DFT results

Formula	Space group	Functional	Result
HfTaO3N	P21	r2SCAN meta-GGA	Hf 5d PDOS per atom integrated over occupied states 1.7; centre of gravity of the occupied Hf 5d states with respect to the top of the valence band -3.80 eV; Ta 5d PDOS per atom integrated over occupied states 2.4; centre of gravity of the occupied Ta 5d states with respect to the top of the valence band -3.94 eV; O 2p PDOS per atom integrated over occupied states 4.9; centre of gravity of the occupied O 2p states with respect to the top of the valence band -3.33 eV
CeCr3(BO3)4	R32	r2SCAN+U	Ce 5d PDOS per atom integrated over occupied states 1.1; centre of gravity of the occupied Ce 5d states with respect to the top of the valence band -5.47 eV; Ce 4f PDOS per atom integrated over occupied states 1.2; centre of gravity of the occupied Ce 4f states with respect to the top of the valence band -0.29 eV; Cr 3d PDOS per atom integrated over occupied states 4.0; centre of gravity of the occupied Cr 3d states with respect to the top of the valence band -3.72 eV
MgV3O9	C2/c	r2SCAN meta-GGA	V 3d PDOS per atom integrated over occupied states 2.9; centre of gravity of the occupied V 3d states with respect to the top of the valence band -3.24 eV; O 2p PDOS per atom integrated over occupied states 4.8; centre of gravity of the occupied O 2p states with respect to the top of the valence band -2.23 eV
Mg2Ag7In2	Imm2	r2SCAN meta-GGA	Ag 4d PDOS per atom integrated over occupied states 9.8; barycentre of the filled part of the Ag 4d band referenced to the Fermi energy -5.03 eV; In 5s PDOS per atom integrated over occupied states 1.5; barycentre of the filled part of the In 5s band referenced to the Fermi energy -5.79 eV; In 5p PDOS per atom integrated over occupied states 2.9; barycentre of the filled part of the In 5p band referenced to the Fermi energy -2.81 eV
MoZn3	Pm-3m	r2SCAN meta-GGA	Mo 4d PDOS per atom integrated over occupied states 6.3; barycentre of the filled part of the Mo 4d band referenced to the Fermi energy -2.19 eV; Zn 3d PDOS per atom integrated over occupied states 10; barycentre of the filled part of the Zn 3d band referenced to the Fermi energy -7.61 eV
LaFe2Al5	Immm	r2SCAN meta-GGA	La 5d PDOS per atom integrated over occupied states 2.3; barycentre of the filled part of the La 5d band referenced to the Fermi energy -2.14 eV; La 4f PDOS per atom integrated over occupied states 0.2; barycentre of the filled part of the La 4f band referenced to the Fermi energy -1.36 eV; Fe 3d PDOS per atom integrated over occupied states 6.9; barycentre of the filled part of the Fe 3d band referenced to the Fermi energy -2.20 eV
RhPt4In	C2/m	r2SCAN meta-GGA	In 5p PDOS per atom integrated over occupied states 2.2; barycentre of the filled part of the In 5p band referenced to the Fermi energy -4.52 eV
Ca2ZrPt4Ge3	P-4m2	r2SCAN meta-GGA	Ge 4p PDOS per atom integrated over occupied states 3.2; barycentre of the filled part of the Ge 4p band referenced to the Fermi energy -3.76 eV
ScSnO2	R-3m	r2SCAN meta-GGA	O 2p PDOS per atom integrated over occupied states 5.0; barycentre of the filled part of the O 2p band referenced to the Fermi energy -4.35 eV
C12H12AgN3O3S	P-1	r2SCAN+rVV10	N 2p PDOS per atom integrated over occupied states 3.0; centre of gravity of the occupied N 2p states with respect to the top of the valence band -5.32 eV; H 1s PDOS per atom integrated over occupied states 0.7; centre of gravity of the occupied H 1s states with respect to the top of the valence band -6.13 eV; S 3p PDOS per atom integrated over occupied states 3.9; centre of gravity of the occupied S 3p states with respect to the top of the valence band -3.14 eV
Ba8As2P3	Cmmm	r2SCAN+rVV10	Ba 5p PDOS per atom integrated over occupied states 6.0; barycentre of the filled part of the Ba 5p band referenced to the Fermi energy -14.27 eV; As 4s PDOS per atom integrated over occupied states 1.8; barycentre of the filled part of the As 4s band referenced to the Fermi energy -9.89 eV; As 4p PDOS per atom integrated over occupied states 4.9; barycentre of the filled part of the As 4p band referenced to the Fermi energy -1.95 eV
In3Ga4Sn	Pmmn	r2SCAN meta-GGA	In 5s PDOS per atom integrated over occupied states 1.2; barycentre of the filled part of the In 5s band referenced to the Fermi energy -4.79 eV; In 5p PDOS per atom integrated over occupied states 1.7; barycentre of the filled part of the In 5p band referenced to the Fermi energy -3.76 eV; Ga 4s PDOS per atom integrated over occupied states 1.2; barycentre of the filled part of the Ga 4s band referenced to the Fermi energy -5.78 eV
Ca2ZrIr4Ga3	P-4m2	r2SCAN meta-GGA	Ga 4p PDOS per atom integrated over occupied states 2.4; barycentre of the filled part of the Ga 4p band referenced to the Fermi energy -3.14 eV
V4O7F5	P1	r2SCAN+U	V 3d PDOS per atom integrated over occupied states 2.8; centre of gravity of the occupied V 3d states with respect to the top of the valence band -4.34 eV; O 2p PDOS per atom integrated over occupied states 4.6; centre of gravity of the occupied O 2p states with respect to the top of the valence band -3.38 eV; F 2p PDOS per atom integrated over occupied states 5.6; centre of gravity of the occupied F 2p states with respect to the top of the valence band -5.07 eV
La9Bi5O5	P4/n	r2SCAN+rVV10	Bi 6p PDOS per atom integrated over occupied states 3.8; barycentre of the filled part of the Bi 6p band referenced to the Fermi energy -2.42 eV; O 2p PDOS per atom integrated over occupied states 4.7; barycentre of the filled part of the O 2p band referenced to the Fermi energy -5.36 eV
Ba3Sr3Sb4As2	P-62m	r2SCAN+rVV10	Ba 5p PDOS per atom integrated over occupied states 6.0; centre of gravity of the occupied Ba 5p states with respect to the top of the valence band -13.37 eV; Sb 5s PDOS per atom integrated over occupied states 1.8; centre of gravity of the occupied Sb 5s states with respect to the top of the valence band -8.42 eV; Sb 5p PDOS per atom integrated over occupied states 4.4; centre of gravity of the occupied Sb 5p states with respect to the top of the valence band -1.53 eV
Cs3TlTe4	Immm	r2SCAN+rVV10	Cs 5p PDOS per atom integrated over occupied states 6.0; centre of gravity of the occupied Cs 5p states with respect to the top of the valence band -8.66 eV; Tl 6s PDOS per atom integrated over occupied states 1.9; centre of gravity of the occupied Tl 6s states with respect to the top of the valence band -5.19 eV; Tl 6p PDOS per atom integrated over occupied states 1.2; Te 5s PDOS per atom integrated over occupied states 1.8
TlAg2VS4	I-42m	r2SCAN meta-GGA	Tl 6s PDOS per atom integrated over occupied states 1.9; centre of gravity of the occupied Tl 6s states with respect to the top of the valence band -4.60 eV; Tl 6p PDOS per atom integrated over occupied states 0.9; Ag 4d PDOS per atom integrated over occupied states 9.8; centre of gravity of the occupied Ag 4d states with respect to the top of the valence band -3.72 eV; V 3d PDOS per atom integrated over occupied states 3.7
ScZr2AlC	P4/mmm	r2SCAN meta-GGA	C 2p PDOS per atom integrated over occupied states 3.4; barycentre of the filled part of the C 2p band referenced to the Fermi energy -3.25 eV
Cs2NaAmF6	Fm-3m	r2SCAN meta-GGA	F 2p PDOS per atom integrated over occupied states 5.7; centre of gravity of the occupied F 2p states with respect to the top of the valence band -4.64 eV
Ba6SnNb4O18	R-3m	r2SCAN meta-GGA	Ba 5p PDOS per atom integrated over occupied states 5.9; centre of gravity of the occupied Ba 5p states with respect to the top of the valence band -10.20 eV; Sn 5s PDOS per atom integrated over occupied states 0.6; centre of gravity of the occupied Sn 5s states with respect to the top of the valence band -6.53 eV; Sn 5p PDOS per atom integrated over occupied states 0.9; centre of gravity of the occupied Sn 5p states with respect to the top of the valence band -3.87 eV
Y6RuTe5	C2/m	r2SCAN+rVV10	Y 4d PDOS per atom integrated over occupied states 2.0; barycentre of the filled part of the Y 4d band referenced to the Fermi energy -2.89 eV; Ru 4d PDOS per atom integrated over occupied states 7.4; barycentre of the filled part of the Ru 4d band referenced to the Fermi energy -2.24 eV; Te 5s PDOS per atom integrated over occupied states 1.7; barycentre of the filled part of the Te 5s band referenced to the Fermi energy -12.37 eV
C11H15N3O3S	P-1	r2SCAN+rVV10	C 2p PDOS per atom integrated over occupied states 2.9; centre of gravity of the occupied C 2p states with respect to the top of the valence band -4.76 eV; H 1s PDOS per atom integrated over occupied states 0.6; centre of gravity of the occupied H 1s states with respect to the top of the valence band -5.44 eV; O 2p PDOS per atom integrated over occupied states 4.7; centre of gravity of the occupied O 2p states with respect to the top of the valence band -4.16 eV
La2RuCuN	P4/mmm	r2SCAN meta-GGA	La 5d PDOS per atom integrated over occupied states 2.0; barycentre of the filled part of the La 5d band referenced to the Fermi energy -2.30 eV; La 4f PDOS per atom integrated over occupied states 0.2; barycentre of the filled part of the La 4f band referenced to the Fermi energy -2.05 eV; Ru 4d PDOS per atom integrated over occupied states 6.9; barycentre of the filled part of the Ru 4d band referenced to the Fermi energy -2.46 eV
Cs3AmO2Cl4	C2/c	r2SCAN+rVV10	O 2p PDOS per atom integrated over occupied states 4.4; centre of gravity of the occupied O 2p states with respect to the top of the valence band -3.74 eV; Cl 3p PDOS per atom integrated over occupied states 5.6; centre of gravity of the occupied Cl 3p states with respect to the top of the valence band -2.29 eV
FeVO4	Imma	r2SCAN+U	Fe 3d PDOS per atom integrated over occupied states 5.6; centre of gravity of the occupied Fe 3d states with respect to the top of the valence band -5.86 eV; V 3d PDOS per atom integrated over occupied states 2.9; centre of gravity of the occupied V 3d states with respect to the top of the valence band -3.74 eV; O 2p PDOS per atom integrated over occupied states 4.9; centre of gravity of the occupied O 2p states with respect to the top of the valence band -2.85 eV
YInCl4	C2/c	r2SCAN+rVV10	Y 4d PDOS per atom integrated over occupied states 1.6; In 5s PDOS per atom integrated over occupied states 1.9; centre of gravity of the occupied In 5s states with respect to the top of the valence band -1.73 eV; In 5p PDOS per atom integrated over occupied states 0.8; Cl 3p PDOS per atom integrated over occupied states 5.4; centre of gravity of the occupied Cl 3p states with respect to the top of the valence band -2.73 eV
Sr2GaSn	P21/m	r2SCAN meta-GGA	Sn 5p PDOS per atom integrated over occupied states 3.6; barycentre of the filled part of the Sn 5p band referenced to the Fermi energy -1.61 eV
C10H14ClMnN5O5	P-1	r2SCAN+rVV10	N 2p PDOS per atom integrated over occupied states 2.8; centre of gravity of the occupied N 2p states with respect to the top of the valence band -6.03 eV; H 1s PDOS per atom integrated over occupied states 0.5; centre of gravity of the occupied H 1s states with respect to the top of the valence band -7.56 eV; Cl 3p PDOS per atom integrated over occupied states 5.7; centre of gravity of the occupied Cl 3p states with respect to the top of the valence band -2.60 eV
MnPd8As2	Cm	r2SCAN meta-GGA	Mn 3d PDOS per atom integrated over occupied states 5.4; barycentre of the filled part of the Mn 3d band referenced to the Fermi energy -3.13 eV; Pd 4d PDOS per atom integrated over occupied states 9.3; barycentre of the filled part of the Pd 4d band referenced to the Fermi energy -2.88 eV; As 4s PDOS per atom integrated over occupied states 1.6; barycentre of the filled part of the As 4s band referenced to the Fermi energy -12.06 eV
CuScOS	P2221	r2SCAN meta-GGA	S 3p PDOS per atom integrated over occupied states 4.9; centre of gravity of the occupied S 3p states with respect to the top of the valence band -3.02 eV
Heusler Au2CuAl	-	r2SCAN meta-GGA	Au 5d PDOS per atom integrated over occupied states 9.7; barycentre of the filled part of the Au 5d band referenced to the Fermi energy -5.52 eV; Cu 3d PDOS per atom integrated over occupied states 9.8; barycentre of the filled part of the Cu 3d band referenced to the Fermi energy -2.83 eV; Al 3p PDOS per atom integrated over occupied states 2.7; barycentre of the filled part of the Al 3p band referenced to the Fermi energy -4.47 eV